{"compound": "loss of one N atom from adsorbed HCN to the Ru(0001) surface, leaving CH* and N*, at a nitrogen precoverage of 5.9 atoms per nm²", "system": "supercell area of 1.02 nm²", "method": "optB88-vdW//rev-vdW-DF2", "remark": "the same calculation in rev-vdW-DF2 missed its lab check on clean surfaces' barriers; the barrier may be too high, as the path starts above the reactants' lowest state", "activation barrier relative to the adsorbed reactant [eV]": 1.22, "Ea,rev (from separately adsorbed products) [eV]": 1.51, "ETS(covered) − ETS(clean), both relative to the gas phase [eV]": 1.39}